Q: What does DFT (r2SCAN) give for Na₂Ni₂Co₃AlO₁₂ (No. 157) (remark: the magnetic order is undecided)?
A: The largest atomic moment is 0.44 μB, the magnetisation is 0.11 T and the lead of parallel spins over the best other order is 0.0 meV per magnetic atom.

Q: What does r2SCAN+rVV10 give for the (1 0 0) face of Ti(TeO₃)₂ (No. 14)?
A: The surface energy is 0.67 J/m2.

Q: What does r2SCANh give for TaNbO₅ (No. 9) (remark: without LO-TO splitting)?
A: The highest zone-center phonon is 965 cm-1.

Task: estimate the r2SCAN+rVV10 result for LiIn₃GaP₃TeS (No. 3).
Answer: formation energy -0.60 eV/atom

Q: What does DFT (r2SCAN) give for Be₅CO₅ (No. 44)?
A: The density is 3.04 g/cm³, the energy above competing phases is 240 meV/atom and the cohesive energy is 6.18 eV/atom.

Q: What does r2SCAN+rVV10 give for NdSe₂ (No. 14)?
A: The volume is 24.8 Å³/atom.

Q: What does r2SCAN+U give for Zn2W3O8 (P213)?
A: The calculated least direct gap is 2.04 eV and the calculated band gap with spin-orbit coupling is 1.87 eV.

Q: What does PBEsol with the coupling to phonons give for MgNbB4 (P6/mmm)?
A: The Sommerfeld coefficient γ is 7.08 mJ/(mol K²).

Q: What does DFT (r2SCAN) give for MgSc2S4 (Fd-3m)?
A: The formation energy is -2.06 eV/atom.

Q: What does DFT (r2SCAN) give for the (3 1 2̄) face of Ca₄NiO₅ (No. 12)?
A: The ionization potential is 3.86 eV.

Q: What does DFT (r2SCAN) give for Cr₂Mn₆Cu₃Al₈Si₁₀ (No. 139)?
A: The magnetic moment is 0.00 μB/atom.

Q: What does r2SCAN+rVV10 give for the (2 0 1) face of Ca₄(O₂)F₆ (No. 12)?
A: The surface energy is 0.73 J/m2.